Simulation summary

We ran PBEsol on a neutral H interstitial in KMnSbCl6 in P312 (27-atom cell, from the pure elements) and found that its E_form is 1.13 eV.
When a neutral missing silver atom (v_Ag) (16-fold site) in Ag6Pd7 in R-3m (supercell size: 52 atoms, chemical potential limit: Pd-rich) is calculated with PET-OMat-S (machine-learned potential), the E_form is 1.41 eV.
We ran PBEsol on a neutral nickel interstitial (Ni_i) in NiCsC2N2Cl in I4/mmm (relative to the pure elements, supercell of 28 atoms) and found that its E_form is 1.64 eV.
We ran PBEsol on a neutral Ir vacancy (site 3 of 3) in Sc2Ir3Sn2 in R3m (28-atom cell, from the pure elements) and found that its E_form is 0.93 eV.
When a neutral mercury-on-tellurium antisite (Hg_Te) (next to 3 Cd and 1 Hg) in ordered Cd0.25Hg0.5Zn0.25Te in R3m (relative to the pure elements, supercell of 32 atoms) is calculated with r2SCAN, the E_form is 1.86 eV.
We ran optB86b-vdW on a neutral copper-on-gold antisite (Cu_Au) in Cu7Au in Fm-3m (supercell size: 32 atoms, chemical potential limit: Cu-rich) (remark: doubtful: it includes the strain energy of another functional's geometry) and found that its E_form is -0.06 eV.
When a neutral carbon interstitial (C_i) in In6Ni3Pd in P3m1 (relative to the pure elements, supercell of 30 atoms) is calculated with PBEsol (remark: doubtful), the E_form is 3.54 eV.
We ran r²SCAN+rVV10 on a neutral missing hafnium atom (v_Hf) in hafnium ditelluride (HfTe2) in P-3m1 (biaxially strained by -2.4% in the (0001) plane, supercell of 27 atoms, hafnium-rich) (remark: doubtful: it includes the strain energy of another functional's geometry) and found that its E_form is 4.53 eV.
When a neutral missing nickel atom (v_Ni) (site 2 of 3) in Ni2Pt3Fe in Cmmm (relative to the pure elements, supercell of 36 atoms) is calculated with HSE06 (remark: doubtful: it includes the strain energy of another functional's geometry), the E_form is 0.96 eV.
When a neutral vanadium-on-zinc antisite in Zn2Pd9V in P4/mmm (relative to the pure elements, supercell of 48 atoms) is calculated with r2SCAN, the E_form is -0.03 eV.
When a neutral Ba vacancy in Ba2Ag3InAl4 in P-4m2 (30-atom cell, from the pure elements) is calculated with HSE06 (remark: doubtful: it includes the strain energy of another functional's geometry), the E_form is 3.30 eV.
We ran SevenNet-0 (machine-learned potential) on a neutral Co vacancy (site 1 of 4) in TaNbW2Co8 in P3m1 (36-atom cell, from the pure elements) and found that its E_form is 1.43 eV.
When a neutral cadmium-on-tellurium antisite (Cd_Te) (site 1 of 6) in Zn3Hg2CdTe6 in Pm (relative to the pure elements, supercell of 24 atoms) is calculated with PBEsol, the E_form is 1.95 eV.
We ran r²SCAN+D4 on a neutral missing indium atom (v_In) in InBa2Te4 in P2_1/m (relative to the pure elements, supercell of 28 atoms) (remark: doubtful: it includes the strain energy of another functional's geometry) and found that its E_form is 3.23 eV.
We ran PBEsol on a neutral missing iron atom (v_Fe) (site 3 of 4) in GaFe8Hf3 in Cm (relative to the pure elements, supercell of 36 atoms) and found that its E_form is 2.62 eV.
We ran OFR2 on a neutral Nb vacancy in NbSiC2 in Pmn21 (32-atom cell, from the pure elements) (remark: doubtful: it includes the strain energy of another functional's geometry) and found that its E_form is 2.59 eV.